## amorphous SiO2 bearing 4.1 silicon-bound CH3 groups per square nanometer, C atom (bonded to 3 H and N; one of 2 alike) of intact adsorbed 1,3-dimethylimidazol-2-ylidene, coverage 0.69 per nm²
PBEsol ΔSCF on r²SCAN+rVV10 geometries results
remark: its lab check passed, but had no case like this; one small patch, and a learned potential made the glass
carbon 1s ionisation energy referred to the adsorbate-free surface's vacuum level after calibration against a single measured line: 291.18 eV